DFT results

Task: estimate the r2SCAN+rVV10 result for polar orthorhombic (Pca21) Hf0.5Zr0.5O2 with Sc on 12.5% of the cation sites and W on 6.25% of the cation sites (stress-free, one quasi-random Hf13Zr13Sc4W2O64 cell, lowest unconstrained path found for polarization reversal in 32 formula units) (remark: not checked against measurements).
Answer: polarisation switching barrier 28.4 meV per formula unit